Computed values

| Formula | Space group | Functional | Remark | Energy of mixing from Sr2TiNbO6 and Sr2HfNbO6 in the P4/mmm structure [meV/atom] |
|---|---|---|---|---|
| Sr4HfTiNb2O12 | I4/mmm | WC | doubtful: the cell and its end members may not have kept one structure | -0.567 |